DFT results

MgGaF5 (Immm) | r2SCAN | electrons per atom (filled shells, Ga 4s): 0.4 | band centre from the valence band top (filled shells, Ga 4s): -5.60 eV | electrons per atom (filled shells, Ga 4p): 0.5 | band centre from the valence band top (filled shells, Ga 4p): -3.26 eV | electrons per atom (filled shells, F 2p): 5.7 | band centre from the valence band top (filled shells, F 2p): -1.67 eV
BaLaCuO3 (#63) | r2SCAN | field gradient Vzz (Ba): -2.04 ×10²¹ V/m² | field gradient's asymmetry (Ba): 0.08 | quadrupole coupling size (Ba): 11.6 MHz | highest NQR line (Ba): 5.82 MHz | field gradient Vzz (La): 20.9 ×10²¹ V/m² | field gradient's asymmetry (La): 0.70
K3NaF6 (#15) | r2SCAN | electron density of states mass: 32 m_e | effective density of conduction states at 300 K: 4.6e+21 per cm³ | distance to the next conduction band of its spin: 0.00 eV | hole density of states mass: 29 m_e | effective density of valence states at 300 K: 3.9e+21 per cm³ | distance to the next valence band of its spin: 0.00 eV
C7H4IN (P21/c) | r2SCAN+rVV10 | mean electron effective mass: 5.90 m_e
Al2SbP (#122) | HSE06 | calculated least direct gap: 1.79 eV | calculated band gap with spin-orbit coupling: 1.70 eV | calculated least direct gap with spin-orbit coupling: 1.70 eV
Tl2SeBr6 (I4/m) | r2SCAN+rVV10 | formation energy: -0.56 eV/atom
Ca3ZnPu2N6 (C2/m) | r2SCAN | hole mass (along b): 1.3 m_e | hole mass (along a): 7.5 m_e
LiPuN2 (#141) | r2SCAN | electrons per atom (filled shells, Pu 6d): 1.9 | band centre from the Fermi level (filled shells, Pu 6d): -3.54 eV | electrons per atom (filled shells, Pu 5f): 4.9 | band centre from the Fermi level (filled shells, Pu 5f): -1.76 eV | electrons per atom (filled shells, N 2p): 3.8 | band centre from the Fermi level (filled shells, N 2p): -2.88 eV
TaPd5Au2 (#139) | r2SCAN | plasma frequency: 3.86 eV | rms Fermi velocity: 5.07 ×10⁵ m/s | resistivity times mean free path: 18.8 ×10⁻¹⁶ Ω m² | lowest plasma frequency: 3.68 eV | highest plasma frequency: 3.94 eV | resistivity times mean free path along best axis: 17.4 ×10⁻¹⁶ Ω m²
HoYNBr3 (#12) | r2SCAN+rVV10 | formation energy: -2.14 eV/atom
CaAgGa2Al2 (#164) | r2SCAN | reflectance (450 nm): 61 % | reflectance (550 nm): 61 % | reflectance (633 nm): 58 % | reflectance (650 nm): 58 %
LaRh6Ge4 (P-6m2) | r2SCAN | interband ε2 (0.5 eV): 34 | interband ε2 (0.75 eV): 44 | interband ε2 (1 eV): 32 | interband ε2 (1.25 eV): 27 | interband ε2 (1.5 eV): 28 | interband ε2 (2 eV): 22